First-principles data

hydroxylated α-cristobalite SiO₂(101) (single silanols, 4.9 OH/nm²), band of the symmetric Si-C stretch of CH3 bonded to Si (mixed with the symmetric Si-O stretch of O bonded to two Si; one mode per cell) at the reacting site before the step O-SiMe3* + SiH2(NEt2)2 → O-SiH2(NEt2)* + SiMe3(NEt2) (earlier: SiMe3(NMe2) binds at O-H and loses NMe2 as HNMe2), 1.6 nm² cell
functional: GGA-PBEsol
remark: not checked against measurements; less sure, as it couples to atoms that were held; rough, from few k-points
infrared intensity (per cell, summed over both in-plane directions): 1.1 km/mol